Task: estimate the r²SCAN result for a (010) slab of zirconium indium nitride Zr₇In₃N₂ (Cmmm).
Answer: E_surf 1.14 J m-2

Task: estimate the r²SCAN result for the (001) surface of LiCuIn4 (I4/mcm) (remark: on (001), C next to Li, O to In and Li).
Answer: dissociation barrier of adsorbed CO₂ (r2SCAN) 1.43 eV, E_a(CO₂(g) dissociative adsorption, r2SCAN) 1.154 eV, dissociative chemisorption energy of CO₂ with fragments on neighbouring sites at the r²SCAN level 0.57 eV and r2SCAN transition-state energy for CO₂ dissociation 1.15 eV

Q: What does r²SCAN+rVV10 give for the Hg-Tl compound Hg₂Tl₇ (C2/m)?
A: The magnetization M is 0.00 μ_B/atom.

Task: estimate the r²SCAN result for the Tm-Pt compound Tm₅Pt₃ (P6₃/mcm).
Answer: E_f -1.15 eV atom⁻¹

Q: What does r²SCAN give for MgTiN2 (R-3m)?
A: The conduction-band effective mass is 0.49 mₑ.

Task: estimate the r²SCAN result for the (221) surface of Nb3Al2C (P4132).
Answer: E_surf 2.43 J m-2

Task: estimate the r²SCAN result for VMoC (P3m1).
Answer: volume per atom 11.6 Å^3/atom

Task: estimate the r²SCAN result for the holmium ruthenium germanide HoRuGe (Pnma).
Answer: volume per atom 18.3 Å^3/atom

Q: What does r²SCAN give for the Sr-Al compound SrAl₁₂ (I4/mmm)?
A: The O adsorption energy (r2SCAN) is -2.011 eV.

Task: estimate the r²SCAN+rVV10 result for ScAsTe (Pnma).
Answer: density ρ 6.17 g cm⁻³, energy relative to the most stable decomposition products 22 meV per atom and E_coh per atom 4.40 eV atom⁻¹

Task: estimate the TASK result for quartz-type boron arsenate (P3₁21).
Answer: calculated E_g^dir − E_g (TASK) 0.08 eV

Q: What does r²SCAN+rVV10 give for the Sr-Pd-In compound SrPdIn₂ (Cmcm)?
A: The volume per atom is 24.2 Å^3/atom.